First-principles data

DFT (r2SCAN) gives the (10-10) surface of Li5MgPb3 (space group P63/mcm) an E_surf of 0.47 J m⁻².

DFT (r2SCAN) gives hR6-calcium disilicide (01-12) an E_surf of 1.01 J m⁻².

r2SCAN+rVV10 gives the (10-10) surface of MgHg4O5 (space group P3m1) an E_surf of 0.70 J m⁻².

DFT (r2SCAN) gives triclinic ordered Zr0.75Ti0.25O2 (0 0 1) (space group P-1) an E_surf of 1.17 J m⁻².

r2SCAN+rVV10 predicts that tetragonal Zr3Sb (1 1 0) (space group I-4) has an E_surf of 1.67 J m⁻².

DFT (r2SCAN) gives the (20-25) surface of Ta2V3Os (space group R-3m) an E_surf of 3.53 J m⁻².

r2SCAN+rVV10 gives monoclinic Ba2Zr3S8 (3 1 -1) (space group C2/m) an E_surf of 0.48 J m⁻².

DFT (r2SCAN) gives orthorhombic La3Ni2Ga2 (0 0 1) (space group Pbcm) (spin polarization neglected) an E_surf of 0.96 J m⁻².